Computed values

- Ta5Ti2Ru7 (P4/mmm, tetragonal), (001) biaxial strain, ε = +0.75%: PBEsol average volume per atom 15.2 Å³/atom
- Ni3Au3Sn2 (Pmm2, orthorhombic): MACE-MPA-0 (machine-learned potential) average volume per atom 16.4 Å³/atom
- Al4AsPSb2 (Pmm2, orthorhombic), Pm-type order, 62% pairs of dissimilar atoms: PET-OMat-S (machine-learned potential) average volume per atom 26.0 Å³/atom
- WNiAl2 (Fm-3m, cubic): LDA average volume per atom 13.1 Å³/atom